compound	symmetry	system	theory	remark	mean electron effective mass [m_e]	experiment
h-BN	#194	-	DFT-LDA	-	0.48	-
In2GaAlO6	#8	-	DFT-LDA	-	0.22	-
Ca2AlVO6	#225	under 6 GPa	DFT (PBE)	doubtful	1.14	-
PbS	-	2D slab	GLLB-SC	-	0.18	-
baddeleyite TiO2	-	-	GLLB-SC	doubtful	2.32	TiO2 (anatase, I41/amd): electron mass = 1 m_e (single crystal)
InAlO3	#155	-	DFT-LDA	-	0.27	-
M'-YTaO4	#13	under biaxial strain of +0.5% in the (100) plane	DFT (PBEsol)	-	1.71	-
ordered MoS1.5Te0.5	#31	-	optB86b-vdW	doubtful	0.52	-
AlB3N4	#12	under biaxial strain of +1% in the (001) plane	rVV10	-	0.73	-
Cs2NaAuCl6	I4/mmm	at 1.5 GPa	PBE+D3	-	1.30	-
SrCaTiSnO6	#25	-	r2SCAN meta-GGA	doubtful	1.99	-
MgZnW2O8	#3	under biaxial strain of -1% in the (001) plane	DFT (PBE)	-	1.90	-